Calculated properties

With DFT (PBEsol), we obtain for YNbO$_4$ in Cmc2$_1$ a formation energy per atom of -3.15 eV/atom.